Simulation summary

* cubic MnCoRhZn (space group F-43m): DFT (r2SCAN) 3d-projected local density of states at the Fermi level per eV per manganese atom 0.29, 3d-projected local density of states at the Fermi level per eV per cobalt atom 0.47, 4d-projected local density of states at the Fermi level per eV per rhodium atom 0.28, 3d-projected local density of states at the Fermi level per eV per zinc atom 0.013